Simulation summary

aqueous InCl2(H2O)-NHIn(OH)2(H2O) + F⁻ reaction (In–N cleavage, InN cluster model), 3 additional explicit H₂O, etchant at 1 mol L⁻¹, path starting with binding of the new group at the metal center / ωB97M-V/SMD//B3LYP-D4 (remark: this method missed its lab check; the change with temperature is unreliable; the metal has fewer neighbors than in many solids, so may react far more easily than its film; the metal may hold too few waters; ωB97M-V's barriers on metals are below measured ones; forms with a further bridge, which can be much lower, were left out) / Gibbs energy barrier at 80 °C (largest rise from the reactants or any minimum reached first): 71.0 kJ/mol / log10 of the Eyring rate per bond in s⁻¹ (80 °C, 1 mol/L of etchant): 2.4
α-cristobalite SiO2(101) with 4.9 single silanols per nm², reaction Si-O-H* + SiH(NMe2)3 → Si-O-SiH(NMe2)2* + HNMe2 (next cycle's ligand exchange; following O-H* + SiCl4 → O-SiCl3* + HCl and then O-SiCl3* + H2O → O-SiCl2(OH)* + HCl and then O-SiCl2(OH)* + H2O → O-SiCl(OH)2* + HCl and then O-SiCl(OH)2* + H2O → O-Si(OH)3* + HCl; the grafted Si is bonded to one O of the surface), 1.63 nm² cell / HSE06-D3(BJ)//r2SCAN+rVV10 with a ωB97M-V cluster correction (remark: r2SCAN+rVV10 missed its lab check on barriers) / activation barrier (from the adsorbed state): 0.72 eV / transition-state energy (relative to the separated reactants): -0.47 eV / reverse barrier (from the adsorbed products): 0.84 eV / overall barrier (largest rise from any state to a later one, desorption included): 0.72 eV
amorphous indium-gallium oxide (2:1 In:Ga), O atom (neighbours In at 2.03 Å (which has 6 O), In at 2.07 Å (5 O), In at 2.15 Å (6 O); 2.72 Å from the defect) at an O vacancy holding one H (charge +1; as H on metal; the missing O was bonded to 2 In and 2 Ga; nearest metals Ga at 1.8 Å, Ga at 2.6 Å, In at 2.7 Å, Ga at 3.5 Å and Ga at 3.5 Å) / LAK on r2SCAN geometries (remark: such values missed their lab check; a learned potential made the glass; includes a lasting rearrangement of the glass) / quadrupole coupling C_Q of ¹⁷O: 5.32 MHz / field-gradient asymmetry η: 0.45
amorphous indium gallium zinc oxide with an atomic ratio of In:Ga:Zn = 10:1:1, O atom (bonded to 4 In; 3.37 Å from the defect) (the higher in coupling of 2 such) at an O vacancy (charge +2; the missing O was bonded to 2 In and 1 Zn; nearest metals In at 2.4 Å, Zn at 2.5 Å, In at 2.6 Å, In at 3.3 Å and In at 3.6 Å) / HSE06 on r2SCAN geometries (remark: such values missed their lab check; a learned potential made the glass; the structure isn't a minimum in HSE06; includes a lasting rearrangement of the glass) / quadrupole coupling C_Q of ¹⁷O: 2.05 MHz
gaseous BCl2(NH3), name: amminedichloroboron / G0W0@ωB97X-D3(BJ)//ωB97X-D3(BJ) (remark: not checked against measurements) / binding energy of occupied level 7 (counted from the highest, with levels of like energy grouped): 13.3 eV / binding energy of occupied level 8 (counted from the highest, with levels of like energy grouped): 14.5 eV / binding energy of occupied level 9 (counted from the highest, with levels of like energy grouped): 18.0 eV / binding energy of occupied level 10 (counted from the highest, with levels of like energy grouped): 19.7 eV / binding energy of occupied level 11 (counted from the highest, with levels of like energy grouped): 24.3 eV / binding energy of occupied level 12 (counted from the highest, with levels of like energy grouped): 25.1 eV
Nb_3 cluster on monolayer MoSe2, lowest-energy structure found, unreacted with the surface / rev-vdW-DF2 (remark: the same calculation in r2SCAN+rVV10 missed its lab check; the program warned about an electronic state) / binding energy per atom against isolated adatoms (positive if bound): 1.91 eV / energy per atom relative to the bulk metal: 2.99 eV / binding energy per atom against free atoms (positive if bound): 4.36 eV
a shorted capacitor of polar (Pca21) Hf0.5Zr0.5O2 (001) between Ti-ended TiC(111) electrodes, 8 cation planes thick, ordered alloy, rock-salt TiC strained to fit the film, abrupt single-domain model, polarization counted from cubic fluorite, polarized from bottom to top, with one O moved from the film's outermost layer into the electrode at the bottom interface, one per 79 Å², neutral cell / PBEsol on r2SCAN+rVV10 geometries (remark: the same calculation in r2SCAN+rVV10 missed its lab check; an electrode reconstructed; the defect may be spread over several sites; the film became distorted at an interface) / energy to move that O into the electrode: 1.00 eV
α-Al2O3, Y-Cl pair (YAl–ClO), charge +2, spin 1/2, about C1 symmetry, nucleus: Cl with 3 Al at 2.15 to 2.25 Å and 1 Y at 2.55 Å, part of the defect, 6.12 Å from the atom with the most spin / HSE (remark: the isotropic part lacks core polarization; in a test radical the isotropic part was over 25% off the all-electron value) / principal ³⁵Cl hyperfine value (smallest in size): -0.04 MHz / principal ³⁵Cl hyperfine value (middle in size): -0.06 MHz / principal ³⁵Cl hyperfine value (largest in size): 1.61 MHz
bare, unpassivated (001) surface of the monoclinic polymorph of HfO2, C atom (in C4H10Al; bonded to 3 H and C; one of 2 alike) of reacted AlEt3 (split into C4H10Al (on Hf and O) and C2H5 (on Hf)), 0.95 nm⁻² coverage / PBEsol ΔSCF on r2SCAN+rVV10 geometries (remark: not checked against measurements; the surface is metastable, as it has a lower form; other products may be lower) / core-level C 1s binding-energy shift (relative to C bonded to 3 H and C in gaseous AlEt3): -0.61 eV
reactant complex of the gas-phase protolysis CrO2Cl2 + HN(CH3)2 → CrO2(N(CH3)2)Cl + HCl, multiplicity = 1 / PW6B95-D3(BJ)//ωB97X-D3(BJ) (remark: not checked against measurements) / enthalpy at 298 K relative to the separated reactants: -55.9 kJ/mol
BH3 adsorbate on Ru(10-15) with a preadsorbed Me-amd density of 2.4 nm⁻², 1.69 nm² cell, Me-amd: N,N'-dimethylacetamidinate / rev-vdW-DF2 (remark: this method missed its lab check on clean surfaces) / adsorption energy (negative if bound): -2.68 eV
amorphous gallium-zinc oxide (5:1 Ga:Zn), Ga atom (bonded to 5 O; 1.92 Å from the defect) at an O vacancy (charge +2; the missing O was bonded to 3 Ga; nearest metals Ga at 1.9 Å, Ga at 2.2 Å, Ga at 2.3 Å, Ga at 3.0 Å and Ga at 3.5 Å) / LAK on r2SCAN geometries (remark: such values missed their lab check; a learned potential made the glass; the sign means little, as η is near 1) / quadrupole coupling C_Q of ⁷¹Ga: 15.1 MHz
wurtzite AlN (space group P63mc), Hf on Al's site, charge 0, spin 1/2, about Cs symmetry, nucleus: Al with 4 N at 1.87 to 1.90 Å, 5.27 Å from the atom with the most spin / HSE (remark: the isotropic part lacks core polarization) / isotropic ²⁷Al hyperfine coupling a: 17.3 MHz / axial ²⁷Al hyperfine coupling b (A∥ = a + 2b): 0.93 MHz
clean MgO(100), one impact of a neutral 35 eV Ar atom, incident along the normal, aimed at a point 0.1 Å from the highest Mg atom, on a line that passes 0.10 Å from Mg at the top and 0.09 Å from O 2.1 Å below the top, slab at 0 K, at the moment of the greatest force on the projectile / r2SCAN molecular dynamics (remark: one trajectory, not a mean) / force on the projectile: 59.2 eV/Å / distance from the projectile to the nearest Mg atom: 1.43 Å / depth of the projectile (below the host's highest atom, negative above it): -1.20 Å
β-Ga2O3 (space group C2/m), Ti-Al pair (TiGa–AlGa), charge 0, spin 1/2, on the Ga site with 6 O at a mean 2.00 Å and the Ga site with 6 O at a mean 2.00 Å, about C1 symmetry, nucleus: Ga with 4 O at 1.83 to 1.87 Å, 3.29 Å from the atom with the most spin / DD-PBE0 on HSE06 geometries (remark: the sign means little, as η is near 1) / quadrupole coupling eQVzz/h of ⁶⁹Ga: 15.6 MHz
Ni(111) with 4.8×10¹⁴ cm⁻² Cl adsorbed on the terrace, etch step *NiCl + *Cl → NiCl2(g) (the Ni is an adatom, and takes Cl from the terrace), A = 0.83 nm² per surface cell / rev-vdW-DF2//r2SCAN+rVV10 (remark: not checked against measurements; another form of the site takes a further ligand with no barrier; the open-shell product is less sure) / reaction energy (to the separated products): 2.55 eV